Calculated properties

crystal, space group, system, method, "smallest eigenvalue of the hole effective mass tensor (HSE06, spin-orbit interaction neglected) [mₑ]", HSE06 hole effective mass along the heaviest direction without SOC [mₑ], "assured hole density-of-states effective mass (HSE06, without SOC) [mₑ]", "hole Fermi surface complexity factor (HSE06, no SOC)", "assured hole Fermi surface complexity factor (HSE06, without SOC)", minimum vertical separation between the two highest valence bands near the VBM (HSE06 without SOC) [eV]
Cd2OSe, I-42d, carriers: holes, HSE06, 0.51, 4.03, 2.10, 2.7, 2.7, 0.27